Calculated properties

Within PBEsol ΔSCF on r2SCAN+rVV10 geometries, a Si atom (in Cl2Si; bonded to 2 Cl, and to 2 O of the surface) of reacted SiCl4 (split into Cl2Si (on O) and 2 × Cl (on Ga)) on bare (010) β-Ga2O3 (coverage 0.73 × 10¹⁴ cm⁻²) (remark: not checked against measurements; the surface is metastable, as it has a lower form; other products may be lower) is found to have a core-level Si 2p3/2 binding-energy shift (relative to Si bonded to 4 Cl in gaseous SiCl4) of -1.51 eV. A pair made of a vacant Si site and Zr on the Si site in low quartz (silica) (spin magnetic moments of 0 and 1 μB in charge states -2 and -3, respectively, metastable in charge state -2) was studied in HSE06 (remark: it has rearranged away from the named sites; the same atoms are lower as another defect; a lower electronic state was found; one charge is never the lowest (negative U); an unsure charge correction; such energies were too low in their lab check), where its vertical photoionization energy (electron release from charge -3) equals 5.63 eV and its vertical emission energy if radiative (hole capture at charge -3) equals 2.19 eV. Within PBEsol ΔSCF on r2SCAN+rVV10 geometries, a C atom (bonded to O and 2 C, and to Ni of the surface; one of 2 alike) of intact adsorbed hexafluoroacetylacetone (enol) on pristine NiAl(110) (coverage 1.08 × 10¹⁴ cm⁻²) (remark: not checked against measurements) is found to have a core-level C 1s binding-energy shift (relative to C bonded to O and 2 C in gaseous Hhfac, a mean over 2 such atoms, after adding the adsorbate-free surface's work function) of -3.50 eV. Within optB88-vdW//rev-vdW-DF2, the H2O2* → OOH* + H* step on the (111) facet of Ir precovered with 1.9 hfac per nm² (1.61 nm² cell, hfac: hexafluoroacetylacetonate) (remark: the same calculation in rev-vdW-DF2 missed its lab check on clean surfaces' barriers; the barrier may be far too high, as the path may not begin at the reactant's lowest pose; any barrier to entering the layer is left out; only an estimate, as no saddle converged; a reactant or product has no intact minimum; further bonds break past the saddle) is found to have an energy of the transition state relative to the gas-phase reactant of -0.22 eV. Ir on the Ge site in Ge4Se3S (P-1, no. 2) (ordered alloy, Wyckoff position 2i with 1 S and 2 Se neighbors at an average distance of 2.53 Å) was studied in DD-RSH-CAM, where its distance from the Ir atom to its nearest neighbour, Ge (charge -2) equals 2.44 Å, its displacement of the Ir atom from the lattice site (charge -2) equals 0.87 Å, its distance from the Ir atom to its nearest neighbour, Ge (charge -3) equals 2.40 Å and its displacement of the Ir atom from the lattice site (charge -3) equals 0.86 Å. Within r2SCAN, diffusion of Ru along the Rh(111)–TaN(0001) coincidence boundary, with Ta-terminated WC-type TaN (16:13 coincidence cell, rotation angle 13.9°, TaN strained by 1.5% and 1.5%) (remark: this method missed its lab check; an idealized interface; not relaxed in its magnetic state) is found to have an activation energy in the easiest direction minus the bulk's of -0.93 eV and an activation energy in the easiest direction minus the bulk's, plus the segregation energy of -0.85 eV. Within r2SCAN on HSE06 geometries, F on O's site next to Sc on Hf's site in HfO2 (Pca21) (charge +1, spin 1/2, on the O site with 3 Hf at a mean 2.10 Å, about C1 symmetry, nucleus: Sc with 6 O at 2.08 to 2.27 Å and 1 F at 2.15 Å, part of the defect, 2.27 Å from the atom with the most spin) (remark: transition-metal guests' couplings missed their lab check; a lower, rearranged state exists; the electron may be partly the host's own) is found to have an isotropic ⁴⁵Sc hyperfine coupling a of -9.61 MHz and an axial ⁴⁵Sc hyperfine coupling b (A∥ = a + 2b) of 0.81 MHz. Within rev-vdW-DF2, the reaction MoF6(g) + 3/2 N2H4(g) → MoN(s) + N2(g) + 6 HF(g) (remark: this method missed its lab check, putting depositions too far uphill) is found to have an electronic reaction energy of -0.02 eV, a reaction free energy with each gas at 1 bar (200 °C) of -3.30 eV, a reaction free energy with each gas at 1 bar (300 °C) of -3.91 eV and a reaction free energy with each gas at 1 bar (400 °C) of -4.52 eV. Vacancy-mediated migration of Cu in niobium disilicide (P6_222, no. 180) (substituting for Si, as a complex with a vacant Si site) was studied in r2SCAN, where its Bader charge of Cu (at the transition state) equals -0.15 e, its magnetic moment of Cu (at the transition state) equals 0 μB, its relaxation volume (at the transition state) equals 0.6 Å³, its shortest Cu-Nb distance (at the transition state) equals 2.55 Å and its shortest Cu-Si distance (at the transition state) equals 2.60 Å. Within DD-r2SCAN, Ni on Ga's site in zinc-blende GaP (F-43m) (net spin 3 μB at charge 0 and 2 μB at charge -1) is found to have a mass-weighted displacement ΔQ between the charge states (0/-1) of 1.80 amu^½ Å and a largest displacement of an atom between the charge states (0/-1) of 0.14 Å. H interstitial defect in a low-density amorphous InGaZnO4 network (5.53 g cm⁻³) (model 8 (168 atoms/cell)) was studied in r2SCAN + transition-state theory (remark: a learned potential made the glass; the activation energy is too high, to judge by measurements), where its log10 of the diffusivity's Arrhenius prefactor in cm²/s (charge +1, 100 to 400 °C) equals -1.3. Within RPBE//r2SCAN+rVV10, the etch step (*Si)2GeCl2 → the surface without it + GeCl2(g) (GeCl2 leaving; once the site has reacted with 1 HCl) on (100) surface of Si0.5Ge0.5 in the 2×1 reconstruction with one Cl at each end of every dimer (at the Ge that starts bonded to Cl at 2.17, Cl at 2.19, Si at 2.41 and Si at 2.43 Å, whose 2.43 Å bond breaks, whose 2.41 Å bond breaks, 1.22 nm² cell) (remark: r2SCAN+rVV10 missed its lab check on barriers; includes the strain of a crowded layer; one random arrangement of the alloy) is found to have an activation barrier of 1.25 eV, a reverse barrier (from an intermediate) of 0.85 eV and an overall barrier (largest rise from any state to a later one, desorption included) of 1.25 eV.